r2SCAN+rVV10 run on (111) slab in vacuum with 3 cation layers cleaved from bulk cubic ZrO2 (space group P-43m), no adsorbates, symmetry imposed (remark: not checked against measurements; keeps its phase only while its symmetry is held) finished: average bond length d_avg of O coordinated to 3 metal atoms at the surface with lower E_vac = 2.23 angstrom, average Bader charge Q_B of oxygen with 3 neighbouring cations at the face where the vacuum level is lower = -1.34 e, average bond length d_avg of O coordinated to 4 metal atoms at the surface with lower E_vac = 2.20 angstrom, average Bader charge Q_B of oxygen with 4 neighbouring cations at the face where the vacuum level is lower = -1.35 e
r2SCAN+rVV10 run on t-HfO2 (101) slab in vacuum (P42/nmc, 5 cation layers), indexed with a = 3.6 Å, b = 3.6 Å, c = 5.2 Å, clean slab biaxially strained by +3%, symmetry fixed (remark: not checked against measurements; keeps its phase only while its symmetry is held) finished: mean cation–O bond length for 3-coordinate O at the surface = 2.27 angstrom, average net atomic charge (Bader) of surface oxygen with 3 cation neighbors = -1.34 e, mean cation–O bond length for 4-coordinate O at the surface = 2.23 angstrom, average net atomic charge (Bader) of surface oxygen with 4 cation neighbors = -1.32 e
r2SCAN+rVV10 run on polar o-phase (Pca21) Hf0.5Zr0.5O2 (011) film with 8 layers of metal ions and vacuum on both sides, 3 H2O adsorbed for every 37 Å² of each face, alternately stacked Hf and Zr planes, polar direction parallel to c (remark: not checked against measurements) finished: average bond length of 3-fold coordinated O at the negative polar surface = 2.07 angstrom, average net Bader charge of O with 3 cation neighbors at the P− surface = -1.29 e, average cation–OH bond length for 1-fold coordinated OH on the negative polar surface = 2.06 angstrom, avg. Bader partial charge of OH (bound to 1 cation, negative polar surface) = -0.66 e, mean bond distance to the cations for 2-coordinate OH on the negatively polarised face = 2.16 angstrom, average Bader charge of OH coordinated to 2 cations on the negatively polarized surface = -0.70 e
r2SCAN+rVV10 run on a free-standing (100) film of 6 cation layers cut from brookite (Pbca) TiO2, indexed on a 9.2 × 5.4 × 5.1 Å cell, with 1 × (O replaced by 2 F) on each face per 28 Å² cell (remark: not checked against measurements) finished: mean cation–O bond length for 3-coordinate O at the surface = 1.95 angstrom, average net atomic charge (Bader) of surface oxygen with 3 cation neighbors = -1.15 e
r2SCAN+rVV10 run on free-standing (10-11) film of 3 cation layers cut from hexagonal (P-3m1) La2O3, indices based on a 3.9 × 3.9 × 6.1 Å unit cell, bare surfaces (remark: not checked against measurements; the film left that phase as it relaxed, and what it became depends on the search) finished: average metal–oxygen bond distance for O bonded to 3 cations on the side with the higher vacuum level = 2.37 angstrom, average partial charge (Bader) of O with cation coordination number 3 at the higher-vacuum-level termination = -1.36 e, average metal–oxygen bond distance for O bonded to 4 cations on the side with the higher vacuum level = 2.41 angstrom, average partial charge (Bader) of O with cation coordination number 4 at the higher-vacuum-level termination = -1.35 e
r2SCAN+rVV10 run on a free-standing (110) film of 10 cation layers cut from zinc blende (F-43m) AlN, indexed on a 4.4 × 4.4 × 4.4 Å cell, 2×2 cell, with 3 H2O taken up on each face per 54 Å² cell (remark: not checked against measurements) finished: mean cation–O bond length for 3-coordinate O at the surface = 1.81 angstrom, average net atomic charge (Bader) of surface oxygen with 3 cation neighbors = -1.69 e